Simulation summary

Pt3CoGe2Si2 (Pm); GGA-PBEsol; density of states within about 0.2 eV of the Fermi level: 0.294 states/eV per atom
TiPtSSe3 (P3m1); LDA; density of states within about 0.2 eV of the Fermi level: 0.322 states/eV per atom
ZrWS4 (P2/m); GFN1-xTB (tight binding) (remark: doubtful: it relaxed to a cell whose proportions differ from the given one's by over 8%); density of states within about 0.2 eV of the Fermi level: 0.923 states/eV per atom
RuCoNiSi6 (I4mm), at 6 GPa; GGA-PBE; density of states within about 0.2 eV of the Fermi level: 0.348 states/eV per atom
ordered Si0.125Ge0.875 (Cm); GGA-PBE; density of states within about 0.2 eV of the Fermi level: 0.024 states/eV per atom
CoNiGeSi (Pmm2); optB86b-vdW (remark: doubtful: it relaxed to a cell whose proportions differ from the given one's by over 8%); density of states within about 0.2 eV of the Fermi level: 0.563 states/eV per atom; mean Fermi velocity: 3.105 10⁵ m/s
Ag4PdNiSn2 (Pm), +3% biaxial strain in the (001) plane; GGA-PBEsol; density of states within about 0.2 eV of the Fermi level: 0.460 states/eV per atom; energy relative to the unstrained cell: 11.33 meV/atom; mean in-plane stress, positive in tension: 3.714 GPa
PtCo3Si4 (Amm2); r²SCAN; density of states within about 0.2 eV of the Fermi level: 0.306 states/eV per atom; spin polarisation near the Fermi level: -45.64 %; largest spin moment on one atom: 0.804 μB
Al2GaNAs2 (Immm), at 2 GPa; GGA-PBEsol; density of states within about 0.2 eV of the Fermi level: 0.224 states/eV per atom
AuCd (Pm-3m), on the lattice of AuZn; rVV10; density of states within about 0.2 eV of the Fermi level: 0.227 states/eV per atom; mean Fermi velocity: 15.50 10⁵ m/s; shear modulus (Hill average): 29.61 GPa; Young's modulus (Hill average): 85.13 GPa; elastic constant C11: 227.4 GPa; elastic constant C12: 226.6 GPa; vs expt.: unstrained AuCd (bcc, Pm-3m): C12 82.9 GPa (single crystal, ordered); unstrained AuCd (bcc, ordered, Pm-3m): C11 90.3 GPa (single crystal)
Ti2CO (R-3m); LDA; density of states within about 0.2 eV of the Fermi level: 0.415 states/eV per atom
Ca2SnPCl3 (P4/mmm), on the lattice of Ca2SnPBr3; rev-vdW-DF2 (remark: doubtful: the k-mesh, or the interpolation on it, may be too coarse); density of states within about 0.2 eV of the Fermi level: 0.111 states/eV per atom